Simulation summary

an isolated pair of neutral Rh and Os atoms, lowest electronic state found, relative to the separate atoms; scalar-relativistic MP2 (remark: not checked against measurements); interatomic potential at 0.4 Å 7721.9 eV
beta-SiC, As substitutional on C, charge +1, no free-carrier scattering; PBEsol (partly with r2SCAN force constants) + T-matrix and Boltzmann transport (remark: the same calculation in r2SCAN missed its lab check on dopants that give free carriers; the defect's scattering is probably a little low; may not be converged in the phonon mesh); defect concentration giving ΔκL/κL,0 = −10% at 300 K 2.3e+18 per cm³; defect concentration giving ΔκL/κL,0 = −50% at 300 K 6e+19 per cm³
a 4-layer stack of BN in Ab Ba Ac Ca stacking, sites lettered from the bottom, anions in capitals; rev-vdW-DF2 with spin-orbit coupling (remark: not checked against measurements); valence band edge Ev relative to the upper vacuum level (at fractional position 0.95 along the line from Γ to K) -5.897 eV; fraction of the VBM state localized on layer 1 from the bottom 63 %; fraction of the VBM state localized on layer 2 from the bottom 37 %; fraction of the VBM state localized on layer 3 from the bottom 1 %; fraction of the VBM state localized on layer 4 from the bottom 0.00 %; conduction band minimum at M relative to the top vacuum level -1.730 eV
wurtzite AlN with Sr on 4.17% of the cation sites and Ti on 4.17% of the cation sites, stress-free, one quasi-random Al44Sr2Ti2N48 cell; DFT (PBEsol) (remark: the same calculation in r2SCAN+rVV10 missed its lab check); high-frequency dielectric constant perpendicular to the c axis 4.89; high-frequency relative permittivity ε∞ along c 5.13
C(CC)CCHCHCHCH ring adsorbed on Ru(10-15); r2SCAN+rVV10//rev-vdW-DF2 (remark: the same calculation in rev-vdW-DF2 missed its lab check); formation energy relative to CH4(g) and H2(g) 7.91 eV
reaction NbFCl2(g) + e⁻ → NbFCl(g) + Cl⁻(g); B2GP-PLYP-D3(BJ)//ωB97X-D3(BJ) (remark: not checked against measurements); 0 K thermochemical limit for the reaction 0.90 eV
the gas-phase dissociation TiCp(OH) → TiCp + OH; B2GP-PLYP-D3(BJ)//ωB97X-D3(BJ) (remark: not checked against measurements; a ground state's spin is unsure); 0 K bond dissociation energy 5.53 eV
Ga(NMe2)3 adsorbed on α-cristobalite SiO2(101) with 4.9 single silanols per nm², coverage 0.61 per nm², reacted: GaC6H19N3 (with H from the surface, on O); rev-vdW-DF2//r2SCAN+rVV10 (remark: the same calculation in r2SCAN+rVV10 missed its lab check; counts from the monomer, though the vapour can be largely dimers; other products may be lower); E_ads for reactive adsorption from the gas phase (negative if exothermic) -2.39 eV
Cl-for-O substitution in amorphous Ga-Zn oxide with 2 Ga to every 1 Zn, charge -1, as a chloride ion, with two electrons trapped near it, with Cl bonded to Ga at 2.18 Å; r2SCAN meta-GGA (remark: a learned potential made the glass); highest harmonic wavenumber of the defect with the host atoms frozen 348 cm⁻¹; Bader effective charge of that Cl -0.65 e
adsorption system of F2 on hydroxylated Al2O3(0001) (α phase), 15.3 bridging OH nm^-2, coverage 0.73 per nm², reacted: split into F (on O) and HF (with H from the surface, unbound), 1 F-F bond opened; RPBE-D3//r2SCAN+rVV10 (remark: not checked against measurements); E_ads for reactive adsorption from the gas phase (negative if exothermic) -2.09 eV
InGaZnO4 in the amorphous state, O atom (bonded to 2 In and 1 Ga; 3.06 Å from the defect) at interstitial H (charge -1; as a hydroxyl; nearest metals Zn at 2.4 Å, Zn at 2.6 Å, In at 2.8 Å, In at 2.8 Å and In at 2.9 Å); HSE06 on r2SCAN geometries (remark: such values missed their lab check; a learned potential made the glass; it may ionize in a larger cell; metals trap two of the electrons, and in HSE06 such forms are almost never as stable as charge +1); ¹⁷O NMR quadrupolar coupling parameter C_Q 5.25 MHz
vacuum-separated HfO2 (001) slab containing 6 cation planes and constructed from the non-centrosymmetric orthorhombic structure (space group Pca2_1), polar axis c, 1×2 cell, with 2 × (OH⁻ added on the positive face and H⁺ added on the negative face), doped with 1 Nb for Hf and 1 N for O per 52 Å² cell, dopants in the middle layers; r2SCAN+rVV10 (remark: not checked against measurements; sensitive to the arrangement of H; the k-mesh can miss a band edge); ionization energy (IE) of the surface toward which the polarization points 6.43 eV; IE of the P⁻ face 5.21 eV; electron affinity E_vac − EC on the side with positive bound polarization charge 3.06 eV; electron affinity (negative polarization face) 1.84 eV; calculated band gap (counting any surface states) 3.37 eV